First-principles data

BaCo₂Si₂ (I4/mmm, no. 139), Si-site Ni, on 1 of 10 sublattice sites by DFT-r2SCAN => substitution energy E_sub 3.12 eV